First-principles data

formula; space group; system; theory; remark; result
NbW4Mo; C2/m; under uniaxial strain of -1.5% in the [010] direction; TPSS; -; DOS within ~0.2 eV of E_F 0.401 states/eV per atom
YRh3Sn2; P6mm; -; DFT-PBEsol; -; "DOS within ~0.2 eV of E_F 0.264 states/eV per atom; G_H 71.76 GPa; modulus of elasticity (Hill average) 183.0 GPa; C11 232.6 GPa; C12 78.99 GPa; C13 84.07 GPa"
RuRh2Pt; I-4m2; uniaxial ε_[001] = +1.5%, ε_⊥ = 0; WC; -; "DOS within ~0.2 eV of E_F 1.220 states/eV per atom; mean Fermi velocity ⟨v_F⟩ 4.386 10⁵ m/s; E(ε) − E(0) 4.225 meV atom⁻¹; uniaxial tensile stress (negative in compression) 6.759 GPa"
molybdenum mononitride (MoN); P63/mmc; under uniaxial strain of +1.5% in the [0001] direction; HSE12; -; "DOS within ~0.2 eV of E_F 0.249 states/eV per atom; E(ε) − E(0) 4.630 meV atom⁻¹; uniaxial tensile stress (negative in compression) 10.27 GPa"
Cu6InSn; P-6m2; -; GAM; -; DOS within ~0.2 eV of E_F 0.306 states/eV per atom
LaSr2Ca3; P4/mmm; -; PBEsol+D3(BJ); -; DOS within ~0.2 eV of E_F 1.355 states/eV per atom
Cu3In4; Cmmm; -; DFT-r2SCAN; -; DOS within ~0.2 eV of E_F 0.303 states/eV per atom
Zr2W2C3; Imm2; keeping the Ti2W2C3 lattice; DFT (LDA); -; DOS within ~0.2 eV of E_F 0.381 states/eV per atom
full-Heusler TiCo2Si; -; -; SCAN; -; "DOS within ~0.2 eV of E_F 0.211 states/eV per atom; mean Fermi velocity ⟨v_F⟩ 4.349 10⁵ m/s; spin polarization P close to the Fermi level 100 %; maximum atom-resolved spin moment 1.150 μ_B"
Pt3TeS3Se2; P3m1; -; r2SCAN+D3(BJ); -; DOS within ~0.2 eV of E_F 0.124 states/eV per atom
MnNi5; Cmmm; -; r2SCAN+rVV10; -; "DOS within ~0.2 eV of E_F 0.656 states/eV per atom; spin polarization P close to the Fermi level -54.97 %; maximum atom-resolved spin moment 3.591 μ_B"
CaYPt4In2; P-6m2; -; DFT-r2SCAN; -; DOS within ~0.2 eV of E_F 0.375 states/eV per atom
Hf4CN3; Pmmm; -; TM; -; DOS within ~0.2 eV of E_F 0.286 states/eV per atom
TiMoN; P4/nmm; keeping the HfMoN lattice; WC; -; DOS within ~0.2 eV of E_F 0.646 states/eV per atom
TiRh5; Cmmm; under uniaxial strain of +2% in the [001] direction; DFT-HSE06; -; "DOS within ~0.2 eV of E_F 0.658 states/eV per atom; E(ε) − E(0) 4.952 meV atom⁻¹; uniaxial tensile stress (negative in compression) 5.786 GPa"
HfTe2; P63mc; -; rVV10; -; DOS within ~0.2 eV of E_F 0.280 states/eV per atom
Sc2PdAl6; P-3m1; -; DFT-HSE06; -; DOS within ~0.2 eV of E_F 0.386 states/eV per atom
Ca2Rh3; Immm; -; r2SCAN+rVV10; -; "DOS within ~0.2 eV of E_F 0.587 states/eV per atom; spin polarization P close to the Fermi level -30.47 %; maximum atom-resolved spin moment 0.526 μ_B"
Ba2PtCu; Amm2; -; DFT (LDA); -; "DOS within ~0.2 eV of E_F 0.657 states/eV per atom; mean Fermi velocity ⟨v_F⟩ 4.312 10⁵ m/s"
Ge6SiC; R3m; -; MS-B86bl; -; DOS within ~0.2 eV of E_F 0.060 states/eV per atom
Sc2NO; R-3m; -; DFT-HSE06; -; "DOS within ~0.2 eV of E_F 0.224 states/eV per atom; mean Fermi velocity ⟨v_F⟩ 7.758 10⁵ m/s"
RbNaHgF6; P312; -; WC; -; DOS within ~0.2 eV of E_F 1.222 states/eV per atom
Mg2Ge3; Pnnm; -; rMS-RPBEl; -; DOS within ~0.2 eV of E_F 0.350 states/eV per atom
Pd5GaP; P4/mmm; -; DFT-HSE06; -; DOS within ~0.2 eV of E_F 0.117 states/eV per atom
Zn2Cu; P4/nmm; -; TPSS; -; DOS within ~0.2 eV of E_F 0.214 states/eV per atom
PtNiGe2; Pmc21; -; DFT-r2SCAN; -; DOS within ~0.2 eV of E_F 0.288 states/eV per atom
TaPt2; Cmcm; under uniaxial strain of +1.5% in the [100] direction; DFT-PBEsol; -; "DOS within ~0.2 eV of E_F 0.455 states/eV per atom; E(ε) − E(0) 4.078 meV atom⁻¹; uniaxial tensile stress (negative in compression) 5.301 GPa"
BaAuSiGe2; I4mm; -; DFT (LDA); -; DOS within ~0.2 eV of E_F 0.239 states/eV per atom
Ti2SSe2Te; P3m1; -; SCAN+rVV10; -; DOS within ~0.2 eV of E_F 0.322 states/eV per atom
CaTi2Ir2; I4/mmm; under an applied pressure of 7.5 GPa; optB88-vdW; -; DOS within ~0.2 eV of E_F 0.805 states/eV per atom
AuAgCu2; P4/mmm; -; DFT (LDA); doubtful: it relaxed to a cell whose proportions differ from the given one's by over 8%; "DOS within ~0.2 eV of E_F 0.249 states/eV per atom; mean Fermi velocity ⟨v_F⟩ 10.72 10⁵ m/s"
Hf2MoC3; P-3m1; -; DFT-HSE06; -; DOS within ~0.2 eV of E_F 0.170 states/eV per atom